Computed values

a Si dangling bond (backed by two Si and one O) near the interface of SiO2 on Si0.75Ge0.25(001) strained to Si, 0.7 Å into the Si0.75Ge0.25 from interface 2, total charge +1, reaction: Si-H → bare Si + H on a nearby anion; HISS (remark: one path at one site in one model; the same calculation in HSE06 missed its lab check); ETS relative to neutral passivated site + hole at Si₀.₇₅Ge₀.₂₅ VBM: 1.99 eV; final-state energy relative to the neutral passivated site and a hole at the Si₀.₇₅Ge₀.₂₅ valence-band maximum: 1.87 eV